formula & symmetry & case & method & electron affinity [eV] \\
\hline
Mg2PbS3 & P-3m1 & (11-20) surface, 9.5 Å film & r²SCAN+D3(BJ) & 3.46 \\
Bi2Sb4S4Te5 & - & atomically thin sheet & LDA & 4.90 \\